Calculated properties

Calculations on LaB2 [P6/mmm] (+3% biaxial strain in the (11-20) plane) with PBEsol (remark: doubtful) yield an energy relative to the unstrained structure of 12.76 meV per atom.
With LDA, we obtain for monoclinic In₂Si₂O₇ [C2/m, No. 12] (remark: doubtful) a harmonic mean of the directional hole effective masses of 1.981 m_0.
With r²SCAN, we obtain for L12 Cu3Ag [Pm-3m] (+2% biaxial strain in the (001) plane) a calculated density of 9.456 g cm⁻³, a mean nearest-neighbor separation of 2.626 angstrom, a shortest Cu nearest-neighbour distance of 2.626 angstrom, a first-shell Cu bond distance (max.) of 2.690 angstrom and a strain perpendicular to the (001) plane of -2.892 %.
Calculations on SnGe3 [P3m1] with PBE yield a formation energy of 0.05 eV per atom.
Calculations on orthorhombic Co₉Cu [Amm2, No. 38] with PBEsol yield an average DOS within approximately ±0.2 eV of the Fermi level of 0.808 states/eV per atom, a near-EF spin polarization of -59.90 % and a maximum site-projected spin moment of 1.624 μ_B.
Calculations on rhombohedral Pb₅C₄Ge [R3m, No. 160] with rev-vdW-DF2 yield a calculated density of 8.978 g cm⁻³, a mean nearest-neighbor separation of 2.356 angstrom, a lattice constant a of 3.860 angstrom, a c lattice constant of 49.73 angstrom and an average distance from the Pb site to the atoms in its nearest-neighbour shell of 2.340 angstrom.
With SCAN, we obtain for monoclinic LaScBr₄Cl₂ [Pm, No. 6] (+1.5% uniaxial strain along [001]) a theoretical energy band gap of 2.79 eV.
With LDA, we obtain for monoclinic KFeSe₂ [C2/c, No. 15] (+1.5% biaxial strain in the (001) plane) a magnetization M of 0.00 μ_B/atom.
With SevenNet-l3i5 (machine-learned potential), we obtain for trigonal Mg₃CdZn₂O₆ [P3m1, No. 156] an atomic volume of 13.0 A^3/atom.
With GFN1-xTB (tight binding), we obtain for trigonal ordered Sn₀.₅Si₄.₅C [P3, No. 143] (-2% biaxial strain in the (0001) plane) a harmonic mean of the directional hole effective masses of 0.637 m_0, an energy relative to the unstrained structure of 11.56 meV per atom and a mean in-plane normal stress in the tension-positive convention of -5.192 GPa.
Calculations on CaPbHf2O6 [Amm2] with MACE-MPA-0 (machine-learned potential) yield a lowest ω_opt(Γ) (< 0 if imaginary) of -30.40 cm-1.
Calculations on CdZn4S3Se2 [R3m] with PBEsol yield a lowest ω_opt(Γ) (< 0 if imaginary) of 35.89 cm-1.
Calculations on trigonal HfZrTiO₆ [P3m1, No. 156] with PBE (remark: doubtful: it includes the strain energy of another functional's geometry) yield a formation energy of -3.21 eV per atom.
Calculations on rhombohedral ordered AlTe₀.₅S₀.₅ [R3̄m, No. 166] with r²SCAN yield an atomic volume of 20.9 A^3/atom.
Calculations on tetragonal PbSrNb₂O₆ [I4̄2m, No. 121] with revPBE yield an average DOS within approximately ±0.2 eV of the Fermi level of 0.327 states/eV per atom.
Calculations on an ultrathin sheet of Pt₃TeSSe₄ (+1.6% uniaxial strain along a shortest lattice vector) with PBE yield an energy relative to the unstrained structure of 1.928 meV per atom and a uniaxial membrane stress (negative in compression) of 1.038 N/m.